First-principles data

Ni3PtSi4 (space group #11), (010) face, 3.4 Å film | r2SCAN | E_surf: 1.54 J/m2
ScRu2RhGa4 (space group R-3m) | r2SCAN | length of lattice vector a: 4.296 Å | c-axis length: 21.76 Å
Br2Cl2Re (space group #71), S replacing Cl (S_Cl), 1 in 12 | HSE06+D3(BJ) | computed widest DOS gap near the Fermi level EF: 0.944 eV | computed ε(lowest unoccupied) − ε(highest occupied): 0.944 eV | total magnetic moment per cell: 1 μB | largest local magnetic moment (spin contribution): 1.379 μB
ordered Hf0.8Ti0.2S2 (space group #164), neutral S self-interstitial (S_i), 45-atom cell | B3LYP | computed widest DOS gap near the Fermi level EF: 1.210 eV | computed ε(lowest unoccupied) − ε(highest occupied): 1.210 eV
Ag15Pt19Zn2 (space group #1), close pair | PBEsol (remark: doubtful: the reference from which the result counts may be unsound) | pair interaction energy E_int (negative values indicate attraction): -0.184 eV
Ge4PdPt3Zr4 (space group #6) | MACE-MPA-0 (machine-learned potential) | transverse sound velocity vt of the polycrystalline aggregate: 2.717 km s⁻¹ | Debye temperature derived from elastic moduli: 348.8 K
Cd3MgSe4Te2Zn2 (space group #8) | MACE-MPA-0 (machine-learned potential) | G_VRH: 16.00 GPa | Hill-averaged Young's modulus: 42.55 GPa | maximum zone-centre phonon frequency ω_max of the modelled cell: 248.1 cm^-1 | excess enthalpy over a mechanical mixture of Cm MgCd3Zn2Se6 and Cm MgCd3Zn2Te6: 14.08 meV/atom | Poisson's ratio (Hill): 0.330 | vL (polycrystal): 3.559 km s⁻¹
ordered GaP0.75As0.25 (space group #36) | HSE06 | computed widest DOS gap near the Fermi level EF: 1.890 eV | computed ε(lowest unoccupied) − ε(highest occupied): 1.890 eV; vs experiment: GaP0.75As0.25 (alloy, F-43m): band gap 2.12 eV (300 K, indirect, single-crystal epitaxial film, optical measurement)